DFT results

At the PET-OMat-S (machine-learned potential) level, CaMg2CdTe3Se in Fmm2 shows a total energy with respect to the Immm-ordered phase of 18.24 meV/atom. At the mBEEF level, VW3O8 in Pmmm (remark: doubtful: it includes the strain energy of another functional's geometry) shows a total energy with respect to the Immm-ordered phase of 26.54 meV/atom. At the LDA level, Sn2GeSe3 in C2/c (remark: doubtful: it includes the strain energy of another functional's geometry) shows a total energy with respect to the Immm-ordered phase of 1.816 meV/atom. At the HSE06 level, Cd2SnS3 in C2/c (remark: doubtful: it includes the strain energy of another functional's geometry) shows a total energy with respect to the Immm-ordered phase of -10.57 meV/atom.